formula	case	functional	remark	mean absolute ¹¹⁵In NQCC (C_Q) over all In nuclei [MHz]	average magnitude of C_Q(¹¹⁵In) for the 11 In atoms bonded to 5 O [MHz]	average magnitude of C_Q(¹¹⁵In) for the 12 In atoms bonded to 6 O [MHz]
melt-quenched amorphous InGaZnO4 (quench rate 270 K/ps)	24 In atoms, defect-free, melt-quenched sample 4	LAK on r2SCAN geometries	such values missed their lab check, which had only other elements; a learned potential made the glass	198	215	190